Computed values

Q: What does transition-state theory on ωB97M-V//r2SCAN+rVV10 give for the reaction O-H* + Mo(MeCp)(CO)2(NO) → O-Mo(CO)2(NO)* + MeCpH (Mo(MeCp)(CO)2(NO) = dicarbonyl(methylcyclopentadienyl)(nitrosyl)molybdenum) on model SiOCH: methylated a-SiO2, 2.8 Si-CH3 nm⁻², 1.4 OH nm⁻² (1.45 nm² supercell, gas pressure 10 Pa) (remark: r2SCAN+rVV10 missed its lab check on sticking probabilities; one patch of a glass that a learned potential made; the slab may have a lower form)?
A: The Arrhenius activation energy for reaction from the adsorbed state (250 °C) is 1.55 eV, the decadic logarithm of the rate coefficient in s⁻¹ for reaction out of the adsorbed state at 250 °C is -2.4, the log10 of the backward rate constant (s⁻¹) at 250 °C is 7.1 and the log10 of the probability of reaction per gas-surface collision at 250 °C is -13.1.